First-principles data

Hf3SnSe3Te5 (P3m1), at 3 GPa by HSE06+D3(BJ) -> average DOS within approximately ±0.4 eV of the Fermi level 0.131 states/eV per atom
In1 P1 Pd2 Zr2 (I-42d, tetragonal), (100) plane strained biaxially by +2.25% by HSE -> lowest photon energy hν with α ≥ 10 μm⁻¹ 1.364 eV, R at 589 nm 50.14 %, index of refraction at 589 nm 4.836, imaginary refractive index (589 nm) 2.177, index of refraction at 193 nm 1.905, imaginary refractive index (193 nm) 2.385
In1 Ir7 (Fm-3m, cubic), lattice fixed to that of Pt7In by LDA (remark: doubtful) -> average DOS within approximately ±0.2 eV of the Fermi level 0.895 states/eV per atom
Hf1 Mo2 N2 V1 (Amm2, orthorhombic), lattice fixed to that of TiVMo2N2 by PBEsol+DMFT -> largest paramagnetic-state d-shell local moment at long times 0.141 μB, maximum instantaneous local moment of a d shell 1.744 μB, QP mass enhancement 1.175